We ran PET-MAD-S 1.6+D3(BJ) (machine-learned potential) on a (010)-oriented Al2In2PAs3 surface (#8) (8.2 Å slab) and found that its surface energy σ is 0.84 J m-2.